Simulation summary

Compound; Space group; System; Method; Remark; Result
amorphous In-Ga-Zn oxide (In:Ga:Zn = 2:2:1); -; "O atom (of a hydroxyl; neighbours Zn at 1.99 Å (which has 4 O), In at 2.15 Å (6 O); H at 0.986 Å; 0.99 Å from the defect) at interstitial H (charge +1; as a hydroxyl; nearest metals Zn at 2.3 Å, Zn at 2.5 Å, In at 2.7 Å, Ga at 2.9 Å and Ga at 3.0 Å)"; r²SCAN with a full core hole; "such values missed their lab check; a learned potential made the glass; includes a lasting rearrangement of the glass"; "O K-edge absorption onset shift relative to the same atom without the defect 1.21 eV; E_centroid(with defect) − E_centroid(without defect) for the same atom's O K-edge absorption 1.04 eV"
InGaZnO4; P2/m; Mg on Zn's site next to W on In's site, Ga and Zn ordered in rows, charge +2, spin 1/2, on the In site with 6 O at a mean 2.19 Å, about C1 symmetry, nucleus: W with 6 O at 1.92 to 2.04 Å, part of the defect and with the most spin; r²SCAN on HSE06 geometries; sensitive to the k-mesh; spin-up minus spin-down electron count in the atom's Voronoi cell 0.737 electrons